Calculated properties

r²SCAN + SOC predicts that wurtzite LiBr (P63mc) has a valence-band spin splitting Δ<sub>v</sub> of 0.00 meV and a spin-splitting energy ΔE (CB) of 0.00 meV.